First-principles data

r2SCAN on HSE06 geometries predicts that a defect pair of an Al-site vacancy and Al-site Zr in wurtzite AlN (space group P6_3mc) (charge +1, spin 3/2, about Cs symmetry) (remark: the ground state is unsure) has a N↑ − N↓ summed over all Al atoms of 0.01 electrons, a N↑ − N↓ summed over all N atoms of 2.99 electrons and a N↑ − N↓ summed over all Zr atoms of -0.01 electrons.